Simulation summary

compound, symmetry, case, method, remark, EC − ED for La (HSE06) [eV], deepest defect level from the nearest band edge (HSE06) [eV]
ZnAl2O4 spinel, Fd-3m, La on Zn's site, a hydrogen-like model (on r2SCAN's band mass), a hydrogen-like estimate, 0.07, 0.07
ZnSiO3 ilmenite, -, point defect La_Zn, a hydrogen-like model (on r2SCAN's band mass), a hydrogen-like estimate, 0.03, 0.03